Computed values

compound  symmetry  system  measured  functional  remark  formation energy [eV atom⁻¹]
Nb6IrAu  Pm-3  superlattice period 1 + 1  -  PBE  -  -0.28
ThCr2Si2-type SrCo2P2  -  -  -  TPSS  doubtful: it includes the strain energy of another functional's geometry  -0.82
cubic lanthanum aluminium oxide  Pm-3m  -  La2Al2O6 (R-3c): formation enthalpy -3588 kJ/mol (298 K)  r²SCAN  -  -3.62
TiSi2C3  P63mc  -  -  r²SCAN  -  -0.27
ordered In0.5Ga0.5Sb0.75P0.25  Cmm2  superlattice period 1 + 1  -  r²SCAN  -  -0.23
CoNiGeSi  Pmn21  superlattice period 2 + 2  -  PBEsol  doubtful: it includes the strain energy of another functional's geometry  -0.46
CdZnAsI  R3m  -  -  SevenNet-0 (machine-learned potential)  doubtful: it relaxed to a cell whose proportions differ from the given one's by over 8%  -0.31
LaYGe4  P6/mmm  superlattice period 2 + 2  -  r²SCAN  -  -0.63
ordered Cs0.5Rb0.5SnBr3  P4/mmm  superlattice period 1 + 1  -  PBE  -  -1.31
PdCoGeSi  Pm  -  -  PBE  doubtful: it includes the strain energy of another functional's geometry  -0.35
AgAuNi2Pd2Sn2  P3m1  1 + 1 superlattice  -  LDA  doubtful: it includes the strain energy of another functional's geometry  -0.01
HfZrCN  P-6m2  2 + 2 superlattice  -  PBEsol  doubtful: it includes the strain energy of another functional's geometry  -1.34
Ta2NbVC4  P-6m2  superlattice period 2 + 2  -  AM05  doubtful: it includes the strain energy of another functional's geometry  -0.19
Pt2NiPdGe4  Pm  superlattice period 1 + 1  -  PBEsol  doubtful: it includes the strain energy of another functional's geometry  -0.46
ZrSeTe  -  2D sheet  -  PBE+D3(BJ)  -  -0.98
Li2AgSb  F-43m  -  -  PBEsol  -  -0.48
AuAgIn2  Pmma  -  -  PBEsol  -  -0.11
In3AlPNSb2  Pmm2  superlattice period 2 + 2  -  PET-OMAD-S (machine-learned potential)  -  0.02
SnPbGeSi  P-4m2  2 + 2 superlattice  -  PBEsol  -  0.22
MnFeCo4Ni2  P3m1  superlattice period 1 + 1  -  PBEsol  -  0.02
LaPd2Sb2  P4/nmm  -  -  PET-MAD-S 1.6 (machine-learned potential)  -  -0.95
InAlAsP  Pmm2  -  -  TPSS  doubtful: it includes the strain energy of another functional's geometry  -0.36
ordered CoCuAl0.5Ga0.5As  P21  superlattice period 2 + 2  -  PBE  -  -0.14
bismuth scandium oxide  R3c  -  -  LDA  -  -2.58
ZnPb4  Ccce  -  -  PBE  -  0.10
strontium dihydride  Fm-3m  -  SrH2 (Pnma): formation enthalpy -180.3 kJ/mol (298 K)  PBE  -  -0.54
RbKNb2O6  Pma2  2 + 2 superlattice  -  PBEsol  doubtful: it includes the strain energy of another functional's geometry  -2.64
HfTiZr2N4  Cm  1 + 1 superlattice  -  PET-OMat-S (machine-learned potential)  -  -1.78
Zn2AsBr  -  2D sheet  -  PET-OMAD-S+D3(BJ) (machine-learned potential)  -  -0.21
VS2  -  sheet  -  rSCAN  doubtful: it includes the strain energy of another functional's geometry  -1.04
SrGe2  P6/mmm  -  -  PET-OMAD-S (machine-learned potential)  -  -0.50
ordered Zr0.5Ti0.5NbSi2  Pmmn  superlattice period 2 + 2  -  PBE  -  -0.45